Computed values

According to r²SCAN ΔSCF on r²SCAN+rVV10 geometries, a Cl atom (in a molecule with no bond to the surface; accepting 2 H bonds from O) of intact adsorbed SiMe3Cl on amorphous InGaZnO4 with 6.9 OH groups/nm² (surface coverage 0.86 nm⁻²) (remark: its lab check passed, but had no case like this; one small patch, and a learned potential made the glass; the surface is metastable, as it has a lower form; partly dissociated, with a bond stretched by over 18%; at best metastable, as a reacted form is lower) has a Cl 2p3/2 core-electron binding energy (CEBE) from the adsorbate-free substrate's vacuum level on a scale anchored to one measured line of 202.40 eV.
At the r²SCAN+rVV10//rev-vdW-DF2 level, CH2CHCHC(a) → CHCHCHC(a) + H(a) on the Si-terminated (111) face of CoSi2 (remark: the same calculation in rev-vdW-DF2 missed its lab check) shows an Ea from the adsorbed reactant of 0.44 eV.
At the ωB97X-D3(BJ) level, gaseous TaCl3(NMe2)⁻ (singlet, anion of: trichloro(dimethylamido)tantalum) (remark: a ground state's spin is unsure) shows a maximum Cl–Ta–N valence angle of 145 degrees.
According to rev-vdW-DF2//r²SCAN+rVV10, the reaction Mo(PhEt)2 → C16H19Mo* + H* (by C-H scission, on the surface's metal atoms; Mo(PhEt)2 = bis(ethylbenzene)molybdenum) at a full inhibitor layer of 3-hexyne (bound by hexyne → C6H9* + ½ H2; 2.8 per nm²), less one molecule per cell, on bare TiN(100) surface (A = 1.78 nm² per cell) (remark: not checked against measurements; a spectator ligand has slipped on or left its metal; a structure isn't fully relaxed) has a ΔE, separated reactants → adsorbed products of 0.58 eV.